Task: estimate the DD-RSH-CAM result for CIN (R3m).
Answer: calculated smallest direct gap 7.657 eV

Task: estimate the DFT (r2SCAN) result for Sc3Se2S2 (C2/m) (+2% uniaxial strain along [010]).
Answer: longest distance from Sc to its first shell of neighbours 2.803 Å and mean transverse strain -0.519 %

Task: estimate the DFT (r2SCAN) result for LaAg5S4 (C2/m).
Answer: volume 22.2 Å³/atom

Q: What does GW (G₀W₀@r2SCAN) give for NaF5 (I4_1/amd) (at 5 GPa)?
A: The calculated smallest direct gap is 2.185 eV and the median energy of the optical transitions is 2.523 eV.

Task: estimate the GFN1-xTB (tight binding) result for Sn3Ge2Si3 (P3m1).
Answer: elastic constant C44 16.75 GPa, Poisson's ratio (Hill average) 0.362, Vickers hardness (empirical estimate) 2.738 GPa, longitudinal speed of sound in a polycrystal 4.258 km/s, transverse speed of sound in a polycrystal 1.981 km/s and elastic Debye temperature 223.3 K

Q: What does vdW-DF3-opt2 give for Sc3Au2Al2Zn2 (Cm)?
A: The energy of formation is -0.62 eV/atom.

Task: estimate the HSE06+D3(BJ) result for C8H18N2O4 (C2/m) (at 1 GPa).
Answer: calculated smallest direct gap 6.949 eV

Q: What does hybrid DFT (HSE06) give for Tl2FeFCl3 (Immm) (remark: not the ground state)?
A: The largest spin moment on one atom is 3.571 μB.

Q: What does HSE06+D3(BJ) give for Ti2Br5Cl (Amm2) (remark: doubtful: a missing or small moment may come from starting with too little spin, or none)?
A: The energy of formation is -1.64 eV/atom.

Q: What does DFT (PBEsol) give for CdBi2O4 (C2/m)?
A: The bulk modulus is 55 GPa.

Q: What does DFT (PBEsol) give for Ca3FeNb2O9 (P-3m1) (at 3 GPa)?
A: The lattice constant a is 5.534 Å, the lattice constant c is 6.808 Å, the density is 4.652 g/cm³, the mean distance to the nearest neighbour is 2.099 Å, the shortest distance from Fe to its first shell of neighbours is 1.965 Å and the longest distance from Fe to its first shell of neighbours is 1.965 Å.

Q: What does evGW0@r2SCAN give for AgInTe2 (Pca2_1)?
A: The median energy of the optical transitions is 3.161 eV.

Task: estimate the DFT (LDA) result for AgCrTeF2 (P4/mmm) (120° spiral magnetic order).
Answer: net moment 0.00 μB/atom

Task: estimate the r2SCAN+D3(BJ) result for hexagonal Sb2Te (P-3m1) (+1.5% uniaxial strain along [11-20]).
Answer: calculated band gap 0.00 eV

Task: estimate the DFT (r2SCAN) result for TaNb2Co2Al7 (Cm).
Answer: shortest distance from Ta to its first shell of neighbours 2.655 Å and longest distance from Ta to its first shell of neighbours 2.887 Å

Q: What does hybrid DFT (HSE06) give for NaFe2BiO6 (R3) (ferromagnetic (0001) planes stacked antiferromagnetically)?
A: The net moment is 0.20 μB/atom.